Simulation summary

LuMoN₃ (space group #40) / DFT-PBEsol / B0: 139 GPa
La₂ZnCd₃ (space group #187) / rSCAN (remark: doubtful: it includes the strain energy of another functional's geometry) / E_f: -0.38 eV atom⁻¹
Ga₂MoWO₈F₂ (space group #115), under uniaxial strain of -0.8% in the [100] direction / DFT-r2SCAN (remark: without LO-TO splitting) / top zone-centre optical mode: 1030 cm⁻¹
SrIn₅Pd₂ (space group #71) / DFT-r2SCAN / mean atomic volume: 23.6 Å3/atom